compound; symmetry; case; method; remark; mean transverse strain [%]
rhombohedral CoNiSi4; R-3m, no. 166; uniaxial strain ∥ [0001]: -1.5%; DFT-PBEsol; doubtful; 0.399